Calculated properties

When C_O in ferroelectric orthorhombic HfO2 (charge +3, spin 1/2, on the O site with 4 Hf at a mean 2.18 Å, about C1 symmetry) is calculated with HSE (remark: the electron may be partly the host's own), the integrated spin density summed over all C sites is 0.58 electrons, the integrated spin density summed over all Hf sites is 0.15 electrons and the integrated spin density summed over all O sites is 0.27 electrons. We ran DD-PBE0 on HSE06 geometries on interstitial C in diamond cubic Si (space group Fd-3m) (charge +1, spin 1/2, about C2v symmetry) and found that its integrated spin density summed over all C sites is 0.47 electrons and its integrated spin density summed over all Si sites is 0.53 electrons. We ran HSE on Zn_Si in 4H-SiC (4H polytype, charge 0, spin 1, on the hexagonal site of Si, about Cs symmetry) and found that its integrated spin density summed over all C sites is 1.76 electrons, its integrated spin density summed over all Si sites is 0.08 electrons and its integrated spin density summed over all Zn sites is 0.15 electrons. When Cu_C in cubic C (space group Fd-3m) (charge -2, spin 1/2, about Cs symmetry) is calculated with HSE, the integrated spin density summed over all C sites is 0.60 electrons and the integrated spin density summed over all Cu sites is 0.40 electrons. We ran DD-PBE0 on HSE06 geometries on Cu_i-C_Si in quartz (SiO2) (space group P3221) (charge 0, spin 1/2, about C2 symmetry) and found that its integrated spin density summed over all C sites is 0.13 electrons, its integrated spin density summed over all Cu sites is 0.73 electrons, its integrated spin density summed over all O sites is 0.14 electrons and its integrated spin density summed over all Si sites is 0.01 electrons. When O_N-C_Si in beta-Si3N4 (space group P63/m) (charge 0, spin 1/2, on the N site with 3 Si at a mean 1.73 Å, about Cs symmetry) is calculated with PBEsol on HSE06 geometries, the integrated spin density summed over all C sites is 0.56 electrons, the integrated spin density summed over all N sites is 0.29 electrons, the integrated spin density summed over all O sites is 0.00 electrons and the integrated spin density summed over all Si sites is 0.15 electrons. When C_O in ZnO (charge -1, spin 1/2, about C1 symmetry) is calculated with HSE, the integrated spin density summed over all C sites is 0.63 electrons, the integrated spin density summed over all O sites is 0.15 electrons and the integrated spin density summed over all Zn sites is 0.22 electrons.